DFT results

* monoclinic Sr7Mn4O15 in P2_1/c: r2SCAN+U+rVV10 mass density 5.29 g/cc, formation energy ΔEcp relative to the most competing phases 0 meV/atom
* rhombohedral Sr3SeO6 in R-3: DFT (r2SCAN) mass density 5.25 g/cc, formation energy ΔEcp relative to the most competing phases 30 meV/atom, E_coh 4.78 eV atom⁻¹
* orthorhombic Y4AgTe in Pnma: r2SCAN+rVV10 mass density 5.96 g/cc, formation energy ΔEcp relative to the most competing phases 34 meV/atom, E_coh 4.45 eV atom⁻¹, density of states at the Fermi level 0.81 per eV per atom
* Ge23SiO48 in C2: r2SCANh mass density 4.21 g/cc, formation energy ΔEcp relative to the most competing phases 56 meV/atom